crystal & symmetry & theory & m$_e$* [m_0] \\
\hline
Bi2Sb2S3Se3 & Pmc21 & rVV10 & 0.39 \\